formula & case & functional & remark & log10 of the reaction probability per collision from the gas (300 °C, if the layer doesn't block it) \\
\hline
the reaction Ru(CH2CHCHCH2)(PhEt)* → Ru(CH2CHCHCH2)* + PhEt* on Ru(0001) precovered with 7.5 CO per nm² & 1.59 nm² cell, PhEt: ethylbenzene & harmonic transition-state theory on RPBE//rev-vdW-DF2 & may be too fast, as any rise to the separated fragments isn't counted & -39.1 \\
reaction Mo(PhEt)2* → Mo(PhEt)* + PhEt* on Mo(110) precovered with 9.1 CO per nm² & 1.75 nm² cell, PhEt: ethylbenzene & harmonic transition-state theory on rev-vdW-DF2 & this method missed its lab check on clean surfaces' barriers; the path may rise further; any barrier to entering the layer is left out; only an estimate, as no saddle converged; may be too fast, as any rise to the separated fragments isn't counted & 0.0 \\
reaction Rh(EtCp)(cod)* → Rh(EtCp)* + cod* on Rh(111) precovered with 5.7 NH per nm² & 1.57 nm² cell, cod: 1,5-cyclooctadiene & harmonic transition-state theory on RPBE//rev-vdW-DF2 & the barrier may be too high, as the path starts above the reactants' lowest state; DFT didn't follow the whole path; may be too fast, as any rise to the separated fragments isn't counted & -36.7 \\
HCOOH* → HCOO* + H* on Ir(111) already carrying 3.9 × 10¹⁴ CO/cm² & cell cross-section 1.03 nm^2 & harmonic transition-state theory on RPBE//rev-vdW-DF2 & any barrier to entering the layer is left out & -9.5 \\